Crystal & Symmetry & Case & Functional & Remark & Result \\
\hline
NaTl & Fd-3m & r2SCAN structure & LAK + Boltzmann transport with a constant mean free path & the same calculation in r2SCAN missed its lab check; the lattice has imaginary phonons at 295 K in one or more functionals & 295 K Hall concentration (unsigned, from the mean Hall coefficient) 0.799 ×10²² cm⁻³; μ_H/λ at 295 K (mean free path λ in nm) 3.00 cm2/V·s \\
amorphous In-Ga-Zn oxide (In:Ga:Zn = 1:2:1) & - & mean spectrum of 8 random O atoms, defect-free, quenched sample 2, 1 eV broadening, energy scale calibrated to ZnO's measured peak & LAK with a full core hole on r2SCAN geometries & not checked against measurements; a learned potential made the glass & O K-edge absorption cross section at the 1st of 2 peaks 0.88 Mb; oxygen K-edge photoabsorption cross section at peak 2 of 2 0.80 Mb \\
gas-phase reaction SiMe3(NEt2) + HF → SiMe2F(NEt2) + CH4 & - & - & r2SCAN-D4//PBE0-D3(BJ) & - & ΔH_rxn at 298 K -168.2 kJ mol⁻¹ \\
gaseous MoH2F3⁺ & - & triplet, rearranged, cation of: trifluorodihydridomolybdenum & ωB97X-D3(BJ) & - & net Hirshfeld charge on the Mo atom 1.20 e; Hirshfeld charge per H atom 0.12 e; Hirshfeld charge per F atom -0.15 e; Hirshfeld atomic spin population of molybdenum 1.60; Hirshfeld atomic spin population of each H 0.03; Hirshfeld atomic spin population of each F 0.11 \\